| crystal | system | method | remark | Mo 3d5/2 BE (vs. EF, one-point calibration to experiment) [eV] | Mo 3d5/2 CLS relative to the substrate component [eV] |
|---|---|---|---|---|---|
| Mo(110) (clean surface) | surface Mo atom (bonded to 10 Mo, and to C of the adsorbate; level with the adsorbate-free surface's top heavy atom) beside intact adsorbed 1,2,4-triazole, coverage 0.89 × 10¹⁴ cm⁻² | RPBE ΔSCF on r2SCAN+rVV10 geometries | its lab check passed, but had no case like this | 227.68 | -0.21 |